First-principles data

Task: estimate the PBEsol result for BaCaY4O8 (F-43m).
Answer: longitudinal speed of sound in a polycrystal 5.921 km/s, transverse speed of sound in a polycrystal 2.869 km/s and elastic Debye temperature 377.8 K

Task: estimate the vdW-DF3-opt2 result for Pt_{Ag} in SrAgCuSi2 (I-4m2) (1 in 5) (remark: doubtful: it includes the strain energy of another functional's geometry).
Answer: substitution energy -1.60 eV

Q: What does r2SCAN give for Te substituting for S (next to 2 Cu and 2 Pt) in Pt2CuS4 (P-1) (1 in 24)?
A: The calculated widest gap near the Fermi level is 0.256 eV and the calculated gap between filled and empty levels is 0.256 eV.

Task: estimate the PBEsol result for the Pt2PdSi4(10-11) surface (R-3m) (9.9 Å film).
Answer: density of states within about 0.2 eV of the Fermi level 0.458 states/eV per atom

Task: estimate the HSE06 result for ZrTaAu8 (Cmmm).
Answer: calculated band gap 0.00 eV

Task: estimate the LDA result for the PtSbAs(001) surface (P21/c) (9.4 Å film) (remark: doubtful: it includes the strain energy of another functional's geometry).
Answer: surface energy 1.06 J/m²

Q: What does r²SCAN+rVV10 give for Zn substituting for Ni (next to 3 Ni, 6 Ru and 5 Si) in RuNiSi (P3m1) (1 in 12) (remark: doubtful: it includes the strain energy of another functional's geometry)?
A: The substitution energy is 1.12 eV.

Q: What does HSE06 give for Ag substituting for Nb in NbO (Pm-3m) (1 in 12)?
A: The substitution energy is 3.76 eV.

Task: estimate the GAM result for the Cs2CaCl2I2(100) surface (I4/mmm) (13.5 Å film).
Answer: calculated smallest direct gap 3.455 eV

Q: What does PBEsol give for the (11-20) surface of Hf2NiCu3Al2 (P3m1) (10.4 Å film)?
A: The work function is 4.56 eV.

Task: estimate the r²SCAN+rVV10 result for BaTiBi3 (P63/mmc).
Answer: energy of formation -0.56 eV per atom

Task: estimate the HSE06 result for CsTlCdTiO4 (I-4).
Answer: median energy of the optical transitions 8.469 eV